Simulation summary

r2SCAN predicts that a (010) slab of orthorhombic RbKPt₂O₄ (Amm2) (7.1 Å thick) has a surface energy γ of 0.21 J m⁻².

PBEsol gives a (001) slab of orthorhombic CoGeTe (Pbca) (16.5 Å thick) an electron affinity (EA) of 4.73 eV.

PBEsol predicts that a palladium-for-copper substitution (site 2 of 5) in trigonal Co₃Ni₂Cu₅ (P3m1) (Pd doping level: 5%) (remark: doubtful: differences from other cells or methods may come from unequal k-meshes, smearings or other settings) has a spin polarization near EF of -50.32 % and a total magnetization of the cell of 23.93 μB.

r2SCAN predicts that a (112̄0) slab of hexagonal TlBr (P6₃/mmc) (11.2 Å thick) has an E_vac − E_VBM of 5.33 eV.